Simulation summary

compound  space group  case  theory  remark  result
Sc5Co4Cu  #123  -  optB88-vdW  -  DOS near E_F (about ±0.2 eV) 0.528 states/eV per atom
Ti2MnPt2PdAl2  #115  neutral aluminum on the titanium site, 32-atom cell, from the pure elements  BEEF-vdW  doubtful: it includes the strain energy of another functional's geometry  formation energy E_f 0.06 eV
Zn3Ta2O8  #15  scandium dopant on a zinc site (site 2 of 2), 1 in 6  HISS  doubtful: the result may have an error that comes from the set-up or the analysis  maximum spin magnetic moment on a single atom 0.422 Bohr magnetons
MgTi4O8(001)  #216  8.4 Å film  r2SCAN  -  DOS near E_F (about ±0.2 eV) 0.454 states/eV per atom
InGaAl4As6  #156  neutral gallium-site vacancy, 48-atom cell, from the pure elements  SevenNet-l3i5 (machine-learned potential)  -  formation energy E_f 2.25 eV
MgV2O4  #141  silver dopant on a magnesium site, 1 in 4  PBEsol+DMFT  not the ground state  largest screened d-shell local moment in the paramagnetic phase 1.906 Bohr magnetons; largest instantaneous d-shell magnetic moment 2.142 Bohr magnetons
Pd3S  #63  antimony dopant on a palladium site (9-fold site), 1 in 24  PET-OMat-S (machine-learned potential)  -  energy of substitution 0.20 eV
CaMgAl4  F-43m  neutral Al vacancy, 48-atom cell  optB88-vdW  -  DOS near E_F (about ±0.4 eV) 0.531 states/eV per atom
Ag3In  #194  -  PET-OMat-S (machine-learned potential)  -  heat of formation -0.06 eV per atom
Ag3Ga2Al6  #166  -  PBEsol  doubtful  DOS near E_F (about ±0.4 eV) 0.339 states/eV per atom
ordered ScAs0.25Sb0.75  #65  -  HSE12  -  DOS near E_F (about ±0.4 eV) 0.103 states/eV per atom
ordered CdS0.25Se0.75  #6  neutral selenium on the sulfur site (site 1 of 2), 32-atom cell  HSE06  -  computed maximum bandgap in the neighbourhood of the Fermi energy 1.616 eV; computed electronic gap between occupied and empty levels 1.616 eV
Sc3RuRh2Ga3  #189  neutral gallium-site vacancy, 27-atom cell, from the pure elements  PBEsol  -  formation energy E_f 2.47 eV
MnB4(010)  #58  8.0 Å film  HSE06  -  DOS near E_F (about ±0.2 eV) 0.118 states/eV per atom; spin polarization near the Fermi level 4.14 %; maximum spin magnetic moment on a single atom 2.281 Bohr magnetons
Sc6Zn5Sn  #65  -  PBEsol  -  DOS near E_F (about ±0.4 eV) 0.745 states/eV per atom; arithmetic mean of the Voigt and Reuss shear moduli 41.44 GPa; Hill-averaged Young's modulus 106.5 GPa; ν_H 0.285; polycrystalline P-wave velocity 5.088 km/s; v_t (polycrystal) 2.791 km/s
Chevrel phase CaMo6Se8  -  phosphorus dopant on a selenium site (next to 1 Ca and 3 Mo), 1 in 16  r2SCAN  -  unit cell dimension a 9.586 Å; lattice constant c 11.91 Å; ⟨d_NN⟩ (dopant site, 4-fold coordination) 2.529 Å; atomic volume change ΔΩ/Ω_0 -0.522 %